Simulation summary

Task: estimate the r2SCAN+rVV10 on rescaled r2SCAN geometries result for O bound to the Zr vacancy in B2 Zr1 in P6/mmm (O next to 2 B) (remark: not checked against measurements).
Answer: binding energy Eb between the vacancy and the O interstitial (zero-point vibrations omitted, positive if binding is favourable) 1.74 eV and vacancy trap binding energy for the oxygen interstitial (attraction positive, r2SCAN ZPVE included) 1.76 eV